Calculated properties

According to DFT-PBE, GaAl2N2P [P21] (remark: doubtful) has a hole mass (harmonic mean over directions) of 0.486 m_e.